Computed values

When hcp yttrium (0001) (P6₃/mmc) (13.9 Å slab) is calculated with WC (remark: doubtful: it includes the strain energy of another functional's geometry), the E_surf is 1.10 J/m².

When the (001) surface of Ti3CN2 (I4/mmm) (6.4 Å film) is calculated with WC (remark: doubtful: it includes the strain energy of another functional's geometry), the E_surf is 1.36 J/m².

When ordered In₀.₅Al₀.₅N (112̄0) (R3m) (5.0 Å slab) is calculated with PBEsol+D3 (remark: doubtful: it includes the strain energy of another functional's geometry), the E_surf is 1.97 J/m².

When the (100) surface of Si2CGe (Pmn21) (8.5 Å film) is calculated with revPBE+D3(BJ) (remark: doubtful: it includes the strain energy of another functional's geometry), the E_surf is 1.49 J/m².

When body-centered cubic vanadium (110) (12.6 Å slab) is calculated with DFT (PBE) (remark: doubtful: it includes the strain energy of another functional's geometry), the E_surf is 2.46 J/m². Experiment gives V (bcc, Im-3m) a mean surface energy of 2.5 J/m².

We ran DFT (PBE) on HfPdSi (001) (Pnma) (3.8 Å slab) and found that its E_surf is 2.15 J/m².

We ran rVV10 on the (100) surface of FeB-type TiSi (Pnma) (9.8 Å film) (remark: doubtful: it includes the strain energy of another functional's geometry) and found that its E_surf is 2.47 J/m².

We ran PET-OMat-S+D3(BJ) (machine-learned potential) on the (11-20) surface of TlAlPAs (P3m1) (10.3 Å film) and found that its E_surf is 0.54 J/m².